Computed values

wurtzite AlN with B on 16.7% of the cation sites, with the dopants filling adjacent basal planes in turn, stress-free, Al40B8N48 cell, single domain by DFT-r2SCAN (remark: not checked against measurements) => elastic constant C11 374 GPa, elastic constant C12 124 GPa, elastic constant C13 110 GPa, elastic constant C33 398 GPa, elastic constant C44 120 GPa